According to r2SCAN, RuCo4Cu3 (Pmmm, orthorhombic) has a DOS within ~0.4 eV of E_F of 0.607 states/eV per atom, a spin polarisation of the electronic states near the Fermi level of -46.28 % and a maximum atom-resolved spin moment of 1.994 μ_B.

According to HSE12s, the ScRhSi3 (100) surface (Cmmm, orthorhombic) (3.9-Å-thick slab) has a computed band gap of 0.00 eV.

At the PBEsol level, Sr4Pd2LiCuAs4 (Imm2, orthorhombic) shows a cell volume per atom of 22.9 Å3/atom.

At the PET-OMat-S (machine-learned potential) level, Ga substituting for Zn (8-fold site) in Ca2Ag4Zn3Al (C222) (1 in 9) shows a substitution energy E_sub of -0.12 eV.

According to rVV10, a neutral vacancy on the selenium sublattice (site 3 of 6) in ZrTiSe3Te (Pm, monoclinic) (24-site supercell) has a DOS within ~0.4 eV of E_F of 0.595 states/eV per atom.

At the r²SCAN+D3(BJ) level, an iridium substitutional on aluminum in alumina (Pbcn, orthorhombic) (1 out of 16) (remark: doubtful: it includes the strain energy of another functional's geometry) shows a substitution energy E_sub of 7.53 eV.

According to HISS, a 2D slab of uranyl fluoride (R-3m, rhombohedral) (layer number N = 1) has a m_e* of 4.87 mₑ.

At the mBEEF level, Nb5Te (C2/m, monoclinic) shows a DOS within ~0.4 eV of E_F of 0.741 states/eV per atom.